With HSE06, we obtain for Sr2NiAuN (space group P4/mmm) a computed energy gap of 0.00 eV.
Calculations on Co$_{6}$In$_{2}$CN (space group No. 225) with PBEsol+SOC yield a net magnetization of 0.45 μB per atom.
With GGA-PBEsol, we obtain for Ru$_{2}$CoAl$_{4}$ (space group No. 166) a density of electronic states g(E) within roughly 0.2 eV on either side of the Fermi level of 0.507 states/eV per atom, a G$_{VRH}$ of 65.47 GPa, an E$_{VRH}$ of 173.7 GPa, an elastic stiffness constant C$_{11}$ of 272.4 GPa, an elastic stiffness constant C$_{12}$ of 126.0 GPa and an elastic stiffness constant C$_{13}$ of 108.1 GPa.
With GGA-PBEsol, we obtain for CoPd$_{5}$ (space group No. 189) a density of electronic states g(E) within roughly 0.2 eV on either side of the Fermi level of 1.373 states/eV per atom, a degree of spin polarisation around E$_{F}$ of -71.65 % and a maximum local spin moment of 2.218 Bohr magnetons.
With vdW-DF, we obtain for Al$_{2}$Tl$_{2}$SSe$_{3}$ (space group No. 156) (remark: doubtful: it includes the strain energy of another functional's geometry) a formation energy of -0.78 eV/atom.
Calculations on Sr$_{2}$PtCuAs$_{2}$ (space group No. 187) with r²SCAN yield an average volume per atom of 23.1 Å3/atom.
With HLE17, we obtain for Ba$_{2}$TlNbO$_{6}$ (space group No. 87) an effective mass of electrons of 0.35 m_e.
Calculations on Zn$_{4}$S$_{2}$SeTe (space group No. 6) (uniaxial strain ∥ [100]: +1.6%, transverse dimensions constant) with Stillinger-Weber (force field) yield a strain energy E$_{s}$ of 2.483 meV atom⁻¹ and a tension-positive uniaxial stress of 2.162 GPa.
Calculations on CrTiSi$_{3}$C$_{5}$ (space group No. 156) with LAK yield a computed energy gap of 0.53 eV.
With r²SCAN, we obtain for Te$_{3}$SeO$_{8}$ (space group No. 5) (under 4 GPa pressure) (remark: without LO-TO splitting) an ω$_{max}$(Γ) of 814 cm⁻¹.
With GGA-PBEsol, we obtain for Zr$_{2}$AuB$_{2}$ (space group No. 65) (fixed Ti$_{2}$AuB$_{2}$ cell) a density of electronic states g(E) within roughly 0.2 eV on either side of the Fermi level of 0.354 states/eV per atom, a Drude ħω_p (rms average over x, y and z) of 4.932 eV and an orientation-averaged ρλ product of 12.34 10⁻¹⁶ Ω m².
Calculations on double perovskite Ba$_{2}$LuNbO$_{6}$ with HSE06 (remark: without LO-TO splitting) yield an ω$_{max}$(Γ) of 822 cm⁻¹.
With r2SCAN+rVV10, we obtain for AuCrS2 (space group R-3m) ((10-10)-plane biaxial strain: -2%) a maximum local spin moment of 2.851 Bohr magnetons.
Calculations on Ba$_{2}$Sc$_{2}$O$_{5}$ (space group No. 123) with r²SCAN yield an average volume per atom of 15.8 Å3/atom.
Calculations on BaO4I2 (space group Ccce) with r²SCAN yield a ρ of 5.041 g cm⁻³, a mean NN distance of 1.998 Å, an a of 6.553 Å, a b of 14.69 Å, a c-axis length of 6.232 Å and an average distance from I to its 2 nearest neighbors of 1.868 Å.
With r²SCAN, we obtain for AlSnO$_{3}$ (space group No. 162) an effective mass of electrons of 0.35 m_e.